Formula; Symmetry; System; Method; Remark; Bader effective charge of an individual Hf atom at a distance of 4.3 Å from the defect center [e]
monoclinic HfO2; P21/c; In on Hf's site next to a vacancy of O, charge -3, on the O site with 3 Hf at 2.04 to 2.14 Å; r2SCAN; the vacancy's electrons may be shared out unevenly; 2.65